* reaction MoH(Cp)* → Mo(Cp)* + H* on β-Mo2N(001): non-spin-polarized r²SCAN+rVV10//rev-vdW-DF2 (remark: the same calculation in rev-vdW-DF2 missed its lab check; these minima needn't be the lowest) forward reaction barrier relative to the local minimum directly before the TS 0.476 eV, reverse activation barrier from the local minimum immediately after the transition state 0.188 eV
* reaction cyclo[CH2CHCHCHCHCH]* → C6H6* + H* on tetragonal WSi2(112): non-spin-polarized r²SCAN+rVV10//rev-vdW-DF2 (remark: the same calculation in rev-vdW-DF2 missed its lab check; these minima needn't be the lowest) forward reaction barrier relative to the local minimum directly before the TS 0.285 eV, reverse activation barrier from the local minimum immediately after the transition state 0.623 eV
* reaction SiCH3* → CH3* + Si* on NiSi2(111): non-spin-polarized r²SCAN+rVV10//rev-vdW-DF2 (remark: the same calculation in rev-vdW-DF2 missed its lab check; these minima needn't be the lowest) forward reaction barrier relative to the local minimum directly before the TS 1.024 eV, reverse activation barrier from the local minimum immediately after the transition state 0.866 eV
* reaction SiH* → H* + Si* on ZrSi2(021): non-spin-polarized r²SCAN+rVV10//rev-vdW-DF2 (remark: the same calculation in rev-vdW-DF2 missed its lab check; these minima needn't be the lowest) forward reaction barrier relative to the local minimum directly before the TS 0.296 eV, reverse activation barrier from the local minimum immediately after the transition state 0.202 eV
* the reaction NH* + O* → OH* + N* on NiSi(111): non-spin-polarized r²SCAN+rVV10//rev-vdW-DF2 in VASP (remark: the same calculation in rev-vdW-DF2 missed its lab check; these minima needn't be the lowest) forward reaction barrier relative to the local minimum directly before the TS 0.117 eV, reverse activation barrier from the local minimum immediately after the transition state 0.301 eV
* CH3N(CH)CH* → CH3NCH* + CH* on Ir(111): non-spin-polarized r²SCAN+rVV10//rev-vdW-DF2 in VASP (remark: the same calculation in rev-vdW-DF2 missed its lab check; these minima needn't be the lowest) forward reaction barrier relative to the local minimum directly before the TS 0.703 eV, reverse activation barrier from the local minimum immediately after the transition state 1.305 eV
* reaction Ta(N(CH3)2)(NH)* → Ta(NH)* + N(CH3)2* on ε-TaN(10-11): non-spin-polarized r²SCAN+rVV10//rev-vdW-DF2 (remark: the same calculation in rev-vdW-DF2 missed its lab check; these minima needn't be the lowest) forward reaction barrier relative to the local minimum directly before the TS 0.807 eV, reverse activation barrier from the local minimum immediately after the transition state 0.336 eV
* reaction C2H5* → C2H4* + H* on Mo3Si(110): non-spin-polarized r²SCAN+rVV10//rev-vdW-DF2 in VASP (remark: the same calculation in rev-vdW-DF2 missed its lab check; these minima needn't be the lowest) forward reaction barrier relative to the local minimum directly before the TS 1.205 eV, reverse activation barrier from the local minimum immediately after the transition state 0.072 eV
* surface reaction CH2C(C)C(C)CHO* + O* ⟶ CH2C(C)C(C)CO* + OH* on the Ru(0001) slab: non-spin-polarized r²SCAN+rVV10//rev-vdW-DF2 in VASP (remark: the same calculation in rev-vdW-DF2 missed its lab check; these minima needn't be the lowest) forward reaction barrier relative to the local minimum directly before the TS 1.293 eV, reverse activation barrier from the local minimum immediately after the transition state 0.861 eV
* reaction chain-C6* → 2 CCC* on δ-Ni2Si(100), chain-C6: a chain of bare carbon atoms: non-spin-polarized r²SCAN+rVV10//rev-vdW-DF2 in VASP (remark: the same calculation in rev-vdW-DF2 missed its lab check; these minima needn't be the lowest) forward reaction barrier relative to the local minimum directly before the TS 0.798 eV, reverse activation barrier from the local minimum immediately after the transition state 0.846 eV
* reaction H2* + I* → HI* + H* on Al3Ta(110): non-spin-polarized r²SCAN+rVV10//rev-vdW-DF2 in VASP (remark: the same calculation in rev-vdW-DF2 missed its lab check; these minima needn't be the lowest) forward reaction barrier relative to the local minimum directly before the TS 1.595 eV, reverse activation barrier from the local minimum immediately after the transition state 0.000 eV
* reaction AlCl3* → AlCl2* + Cl* on Al3Sc(111): non-spin-polarized r²SCAN+rVV10//rev-vdW-DF2 (remark: the same calculation in rev-vdW-DF2 missed its lab check; these minima needn't be the lowest) forward reaction barrier relative to the local minimum directly before the TS 0.125 eV, reverse activation barrier from the local minimum immediately after the transition state 0.068 eV
* reaction COH* → OH* + C* on IrSi(011): non-spin-polarized r²SCAN+rVV10//rev-vdW-DF2 (remark: the same calculation in rev-vdW-DF2 missed its lab check; these minima needn't be the lowest) forward reaction barrier relative to the local minimum directly before the TS 1.034 eV, reverse activation barrier from the local minimum immediately after the transition state 1.148 eV
* I-transfer step from adsorbed SiH2I to the Cu(111) surface, SiH2I* → SiH2* + I*: non-spin-polarized r²SCAN+rVV10//rev-vdW-DF2 (remark: the same calculation in rev-vdW-DF2 missed its lab check; these minima needn't be the lowest) forward reaction barrier relative to the local minimum directly before the TS -0.031 eV, reverse activation barrier from the local minimum immediately after the transition state 0.199 eV
* reaction SiH3F* → SiH2F* + H* on NbSi2(10-12): non-spin-polarized r²SCAN+rVV10//rev-vdW-DF2 (remark: the same calculation in rev-vdW-DF2 missed its lab check; these minima needn't be the lowest) forward reaction barrier relative to the local minimum directly before the TS 0.061 eV, reverse activation barrier from the local minimum immediately after the transition state 0.312 eV
* I-transfer step from adsorbed MoI3 to the Mo(111) surface, MoI3* → MoI2* + I*: non-spin-polarized r²SCAN+rVV10//rev-vdW-DF2 in VASP (remark: the same calculation in rev-vdW-DF2 missed its lab check; these minima needn't be the lowest) forward reaction barrier relative to the local minimum directly before the TS 0.383 eV, reverse activation barrier from the local minimum immediately after the transition state 0.031 eV
* reaction SiH4* + Cl* → SiH3* + HCl* on MnP-type RhSi(011): non-spin-polarized r²SCAN+rVV10//rev-vdW-DF2 in VASP (remark: the same calculation in rev-vdW-DF2 missed its lab check; these minima needn't be the lowest) forward reaction barrier relative to the local minimum directly before the TS 1.395 eV, reverse activation barrier from the local minimum immediately after the transition state 0.510 eV
* reaction SiICH2CHCH2* → SiCH2CHCH2* + I* on CoSi2(111): non-spin-polarized r²SCAN+rVV10//rev-vdW-DF2 in VASP (remark: the same calculation in rev-vdW-DF2 missed its lab check; these minima needn't be the lowest) forward reaction barrier relative to the local minimum directly before the TS 0.143 eV, reverse activation barrier from the local minimum immediately after the transition state 0.032 eV
* reaction Si3H8* + F* → SiH3SiH2SiH2* + HF* on CsCl-type RuSi(110): non-spin-polarized r²SCAN+rVV10//rev-vdW-DF2 (remark: the same calculation in rev-vdW-DF2 missed its lab check; these minima needn't be the lowest) forward reaction barrier relative to the local minimum directly before the TS 1.655 eV, reverse activation barrier from the local minimum immediately after the transition state 0.401 eV
* reaction CH3O* → CH3* + O* on RhAl(110): non-spin-polarized r²SCAN+rVV10//rev-vdW-DF2 (remark: the same calculation in rev-vdW-DF2 missed its lab check; these minima needn't be the lowest) forward reaction barrier relative to the local minimum directly before the TS 1.316 eV, reverse activation barrier from the local minimum immediately after the transition state 1.426 eV
* decomposition of *CHCC to *CH and *C2 over CoSi(100): non-spin-polarized r²SCAN+rVV10//rev-vdW-DF2 in VASP (remark: the same calculation in rev-vdW-DF2 missed its lab check; these minima needn't be the lowest) forward reaction barrier relative to the local minimum directly before the TS 1.022 eV, reverse activation barrier from the local minimum immediately after the transition state 0.506 eV
* reaction Al(Me-amd)I* → Al(Me-amd)* + I* on NiAl(110), Me-amd: N,N'-dimethylacetamidinate: non-spin-polarized r²SCAN+rVV10//rev-vdW-DF2 (remark: the same calculation in rev-vdW-DF2 missed its lab check; these minima needn't be the lowest) forward reaction barrier relative to the local minimum directly before the TS 0.094 eV, reverse activation barrier from the local minimum immediately after the transition state 0.122 eV
* reaction SiIOH* → SiOH* + I* on tetragonal MoSi2(112): non-spin-polarized r²SCAN+rVV10//rev-vdW-DF2 (remark: the same calculation in rev-vdW-DF2 missed its lab check; these minima needn't be the lowest) forward reaction barrier relative to the local minimum directly before the TS 0.098 eV, reverse activation barrier from the local minimum immediately after the transition state 0.514 eV
* the reaction HI* + O* → OH* + I* on TaSi2(10-12): non-spin-polarized r²SCAN+rVV10//rev-vdW-DF2 (remark: the same calculation in rev-vdW-DF2 missed its lab check; these minima needn't be the lowest) forward reaction barrier relative to the local minimum directly before the TS 0.078 eV, reverse activation barrier from the local minimum immediately after the transition state 0.450 eV